{"compound": "clean GaAs(111)A-2×2", "system": "reaction Sb(CH3)3(g) → Sb(CH3)2* + CH3* (dissociative adsorption; Sb(CH3)2 goes to the Ga atom and CH3 to the As atom) at two bonded surface atoms (bare Ga and bare As), 1.66 nm² cell", "method": "HSE06-D3(BJ)//r2SCAN+rVV10", "remark": "not checked against measurements", "adsorption energy before reaction, E(adsorbed) − E(separated) [eV]": -1.07, "overall reaction energy, from the separated reactants to the product [eV]": -0.49}